DFT results

gallium monophosphide (GaP) [F-43m, #216], cleavage fracture on (111) planes, split across an interplanar gap of 2.36 Å, exposing gallium on one face and phosphorus on the opposite face
functional: DFT (r2SCAN)
rigid separation energy (at a rigid opening of 1.4 Å): 2.331 J/m²
rigid separation energy (at a rigid opening of 1.9 Å): 2.824 J/m²
rigid separation energy (at a rigid opening of 2.6 Å): 3.138 J/m²
rigid separation energy (at a rigid opening of 3.6 Å): 3.253 J/m²

elemental rhodium (Rh) [Fm-3m, #225], (111) cleavage with He occupying interstitial sites on the fracture plane, 1 He per 4 primitive in-plane unit cells (planar density 4.0 × 10¹⁴ cm⁻²), electrically neutral cell, fracture plane between layers initially 2.19 Å apart
functional: DFT (r2SCAN)
remark: r2SCAN probably overstates the clean faces' magnetism
rigid separation energy (at a rigid opening of 0.25 Å): 0.219 J/m²
rigid separation energy (at a rigid opening of 0.45 Å): 0.539 J/m²
rigid separation energy (at a rigid opening of 0.65 Å): 0.872 J/m²
rigid separation energy (at a rigid opening of 0.9 Å): 1.246 J/m²
rigid separation energy (at a rigid opening of 1.4 Å): 1.784 J/m²
rigid separation energy (at a rigid opening of 2.2 Å): 2.207 J/m²

hafnium(IV) selenide (HfSe2) [P-3m1, #164], cleavage fracture on (10-10) planes, 1T, interplanar spacing at the cut 1.08 Å, Se outermost on both halves
functional: r2SCAN+rVV10
rigid separation energy (at a rigid opening of 1.05 Å): 1.161 J/m²
rigid separation energy (at a rigid opening of 1.4 Å): 1.460 J/m²
rigid separation energy (at a rigid opening of 1.9 Å): 1.712 J/m²
rigid separation energy (at a rigid opening of 2.6 Å): 1.884 J/m²
rigid separation energy (at a rigid opening of 3.6 Å): 1.988 J/m²
rigid separation energy (rigidly separated, far apart): 2.072 J/m²

Mo [Im-3m], cleavage through a sheet of interstitial F in the (100) plane, 2.52 F per nm² or 1 per 4 primitive cells of the plane, neutral cell, cut between atomic planes 1.58 Å apart
functional: DFT (r2SCAN)
remark: r2SCAN probably overstates the clean faces' magnetism
rigid separation energy (rigidly separated, far apart): 5.333 J/m²

ZrS2 [P-3m1], cleavage on the (0001) plane, 1T polytype, cut between atomic planes 2.97 Å apart, with S outermost on both sides
functional: r2SCAN+rVV10
rigid separation energy (at a rigid opening of 1.05 Å): 0.128 J/m²
rigid separation energy (at a rigid opening of 1.4 Å): 0.168 J/m²
rigid separation energy (at a rigid opening of 1.9 Å): 0.210 J/m²
rigid separation energy (at a rigid opening of 2.6 Å): 0.245 J/m²
rigid separation energy (at a rigid opening of 3.6 Å): 0.272 J/m²
rigid separation energy (rigidly separated, far apart): 0.311 J/m²